Computed values

| Formula | Space group | Theory | ω_p [eV] | rms electron group velocity at E_F [×10⁵ m/s] | Bulk resistivity × electron mean free path [×10⁻¹⁶ Ω m²] | ω_p,min [eV] | Largest principal plasma frequency [eV] | Resistivity scaling figure of merit ρλ for the best axis [×10⁻¹⁶ Ω m²] |
|---|---|---|---|---|---|---|---|---|
| ZnPt₂Mg₄ | R3̄m, #166 | r²SCAN | 5.32 | 7.36 | 14.0 | 3.99 | 5.88 | 12.1 |